DFT results

At the HSE06 level, polar orthorhombic (Pca21) Hf0.5Zr0.5O2 with Te on 6.25% of the cation sites (stress-free, one quasi-random Hf15Zr15Te2O64 cell) shows a mean static relative permittivity at constant strain of 23.5, a κ along the long axis a (static, fixed strain) of 21.2, a low-frequency dielectric constant along [010], clamped cell of 25.5 and a static dielectric tensor component ε33 at fixed strain, with 3 along the polar axis c of 23.8.